First-principles data

Calculations on InSi deposited on amorphous HfO₂ with DFT (r2SCAN) (remark: a learned potential made the glass; this method failed a lab check: effective work function on HfO₂) yield an effective metal work function of 4.046 eV.

With DFT (r2SCAN), we obtain for largely disordered NiPb on amorphous HfO2 with 7 O/nm² between them (remark: a learned potential made the glass; this method failed its lab check) an effective metal work function of 4.975 eV.

Calculations on Lu₃W deposited on amorphous HfO₂ with DFT (r2SCAN) (remark: a learned potential made the glass; this method failed a lab check: effective work function on HfO₂) yield an effective metal work function of 3.322 eV.

With DFT (r2SCAN), we obtain for largely disordered PtSc deposited on amorphous ZrO₂, with 4.5 O/nm² at the interface (remark: a learned potential made the glass; this method failed its lab check) an effective metal work function of 3.648 eV.

Calculations on Pt₃Co deposited on amorphous SiO₂ with DFT (r2SCAN) (remark: a learned potential made the glass) yield an effective metal work function of 5.075 eV, a vacuum work function of the separated metal slab of 5.374 eV and an unrelaxed interfacial separation energy per unit area of 0.373 J/m^2.

Calculations on crystalline TiZrN₂ deposited on amorphous ZrO₂, with 7 O/nm² at the interface with DFT (r2SCAN) (remark: a learned potential made the glass; this method failed its lab check) yield an effective metal work function of 4.565 eV.

With DFT (r2SCAN), we obtain for crystalline Mo3TaN4 on amorphous ZrO2 (remark: a learned potential made the glass; this method failed its lab check) an effective metal work function of 3.912 eV.

Calculations on largely disordered CaZn deposited on amorphous HfO₂, with 7 O/nm² at the interface with DFT (r2SCAN) (remark: a learned potential made the glass; this method failed its lab check) yield an effective metal work function of 3.456 eV.

Calculations on crystalline HfWC₂ deposited on amorphous HfO₂, with 7 O/nm² at the interface with DFT (r2SCAN) (remark: a learned potential made the glass; this method failed its lab check) yield an effective metal work function of 3.954 eV.

Calculations on largely disordered NbNi deposited on amorphous Al₂O₃, with 2 O/nm² at the interface with DFT (r2SCAN) (remark: a learned potential made the glass; this method failed its lab check) yield an effective metal work function of 3.720 eV.

With DFT (r2SCAN), we obtain for In₃Ni deposited on amorphous ZrO₂ (remark: a learned potential made the glass; this method failed a lab check: effective work function on HfO₂) an effective metal work function of 3.948 eV.

With DFT (r2SCAN), we obtain for Hf₃Al deposited on amorphous SiO₂ (remark: a learned potential made the glass) an effective metal work function of 3.907 eV, a vacuum work function of the separated metal slab of 3.578 eV and an unrelaxed interfacial separation energy per unit area of 2.770 J/m^2.

Calculations on crystalline NbZrN2 on amorphous Al2O3 with DFT (r2SCAN) (remark: a learned potential made the glass; this method failed its lab check) yield an effective metal work function of 3.213 eV.

Calculations on largely disordered Ti₃Sc deposited on amorphous Al₂O₃, with 2 O/nm² at the interface with DFT (r2SCAN) (remark: a learned potential made the glass; this method failed its lab check) yield an effective metal work function of 3.398 eV.

Calculations on crystalline Ru3Cr on amorphous ZrO2 with 4.5 O/nm² between them with DFT (r2SCAN) (remark: a learned potential made the glass; this method failed its lab check) yield an effective metal work function of 4.556 eV.

With DFT (r2SCAN), we obtain for largely disordered IrLu deposited on amorphous HfO₂ (remark: a learned potential made the glass; this method failed its lab check) an effective metal work function of 3.793 eV.

Calculations on Ir₃Nb deposited on amorphous ZrO₂ with DFT (r2SCAN) (remark: a learned potential made the glass; this method failed a lab check: effective work function on HfO₂) yield an effective metal work function of 4.507 eV.

With DFT (r2SCAN), we obtain for crystalline Al3Nb on amorphous HfSiO4 with 2 O/nm² between them (remark: a learned potential made the glass; this method failed its lab check) an effective metal work function of 3.986 eV.

With DFT (r2SCAN), we obtain for largely disordered Mg₃Mo deposited on amorphous Al₂O₃ (remark: a learned potential made the glass; this method failed its lab check) an effective metal work function of 3.580 eV.

Calculations on crystalline TiN deposited on amorphous Al₂O₃, with 4.5 O/nm² at the interface with DFT (r2SCAN) (remark: a learned potential made the glass; this method failed its lab check) yield an effective metal work function of 5.508 eV.

Calculations on Zr₃Ti deposited on amorphous SiO₂ with DFT (r2SCAN) (remark: a learned potential made the glass) yield an effective metal work function of 3.540 eV, a vacuum work function of the separated metal slab of 3.409 eV and an unrelaxed interfacial separation energy per unit area of 2.913 J/m^2.

With DFT (r2SCAN), we obtain for crystalline Ti₃Hf deposited on amorphous Al₂O₃, with 7 O/nm² at the interface (remark: a learned potential made the glass; this method failed its lab check) an effective metal work function of 3.459 eV.

With DFT (r2SCAN), we obtain for largely disordered LaTa deposited on amorphous ZrO₂, with 4.5 O/nm² at the interface (remark: a learned potential made the glass; this method failed its lab check) an effective metal work function of 3.584 eV.

Calculations on Sb deposited on amorphous ZrO₂ with DFT (r2SCAN) (remark: a learned potential made the glass; this method failed a lab check: effective work function on HfO₂) yield an effective metal work function of 4.574 eV.